Calculated properties

SOGGA11 gives Li2RhO2F in #164 an ε(0) of 35.3.

GGA-PBEsol predicts that ordered Mg0.4Zn0.6Te in #119 has an ε(0) of 10.0.